compound & symmetry & case & functional & remark & result \\
\hline
orthorhombic Hf7Ir2Te2 & Imm2, No. 44 & - & r²SCAN & - & average volume per atom 21.5 Å³ per atom \\
orthorhombic HgZn2BeO4 & Pmn21, No. 31 & - & HSE & - & formation energy from the elements -1.48 eV/atom \\
PdRuSi2Te2 & P21/c & - & r²SCAN+rVV10 & - & formation energy from the elements -0.33 eV/atom \\
rhombohedral SrTh2(CN2)2N2 & R-3m, No. 166 & - & r²SCAN & - & density ρ 5.97 g/cm^3; decomposition energy (negative if stable) 0 meV/atom; cohesive energy of the solid 6.52 eV/atom \\
tetragonal TiWC2 & I41/amd, No. 141 & interstitial hydrogen (H_i) & r²SCAN & - & binding energy of an extra hydrogen atom to the host lattice -1.77 eV; volume change on inserting one H atom 4.7 Å³ \\
hexagonal CaPtSn & P-62m, No. 189 & (11-21)-oriented surface & r²SCAN & - & specific surface energy 0.85 J m⁻² \\
triclinic YIn30MoSe40S8 & P1, No. 1 & - & r²SCAN+rVV10 & - & G-modulus 23 GPa; E-modulus 59 GPa \\
rhombohedral Zr4W3Re5 & R-3m, No. 166 & - & GGA-PBEsol & - & formation energy from the elements -0.26 eV/atom \\
rhombohedral BiMg2AlO6 & R3, No. 146 & - & HSE & - & net spin moment 0.00 Bohr magnetons per atom \\
tetragonal In31MoO32 & P4mm, No. 99 & - & r²SCAN & the magnetic order is undecided & maximum local moment m_max 1.51 μ_B; μ_0M 0.03 T; energy gain of the FM state over the most stable alternative spin configuration -1 meV per magnetic atom \\
orthorhombic SrRh & Cmcm, No. 63 & - & r²SCAN & - & formation energy from the elements -0.24 eV/atom \\
rhombohedral CaTi(BO3)2 & R-3, No. 148 & - & r²SCAN & - & G-modulus 66 GPa; E-modulus 169 GPa \\
monoclinic La2Pt6Ga & C2/m, No. 12 & - & r²SCAN & - & computed band gap 0.00 eV \\
Pt3Ag & R-3m & - & r²SCAN & - & formation energy from the elements -0.01 eV/atom \\
MgBe3Te4 & P-4m2 & - & an optimally tuned hybrid (PBE-based) & - & tuned fraction of short-range exact exchange 41.3 %; Wannier function spread (tuning orbital) 2.85 Å² \\
hexagonal Al2W3N6 & P63/mcm, No. 193 & - & HSE & - & K_HSE06 311 GPa; HSE06 shear modulus G 224 GPa; HSE06 Young's modulus 542 GPa \\
orthorhombic LiCuZnAl2Se2S3 & C2221, No. 20 & - & r²SCAN & - & formation energy from the elements -1.05 eV/atom \\
triclinic PbBiGaHf2Ti3O16 & P-1, No. 2 & (010)-oriented surface & r²SCAN+rVV10 & - & semi-local DFT ionization potential (IP) 8.19 eV; EA (semi-local DFT) 6.07 eV \\
Ti2TaPbC2Sb & P21/m & - & r²SCAN & - & net spin moment 0.00 Bohr magnetons per atom \\
Ni3MnO4 & Pm-3m & interstitial H & r²SCAN+U & - & binding energy of an extra hydrogen atom to the host lattice -2.02 eV; volume change on inserting one H atom 5.1 Å³; change in total magnetic moment of the cell on adding one H atom 1 μ_B \\
monoclinic Ti10Ge5N18 & Cm, No. 8 & (001)-oriented surface & r²SCAN & - & specific surface energy 0.07 J m⁻² \\
cubic LiAuAl & F-43m, No. 216 & - & r²SCAN & - & net spin moment 0.00 Bohr magnetons per atom \\
cubic Ni16GaSi31 & I-43m, No. 217 & - & r²SCAN & - & density ρ 5.00 g/cm^3; decomposition energy (negative if stable) -3 meV/atom; cohesive energy of the solid 4.98 eV/atom; DOS at the Fermi level 0.25 per eV per atom \\
orthorhombic AlAmN2 & Fdd2, No. 43 & - & r²SCAN & - & maximum local moment m_max 5.44 μ_B; μ_0M 1.29 T; energy gain of the FM state over the most stable alternative spin configuration 30 meV per magnetic atom \\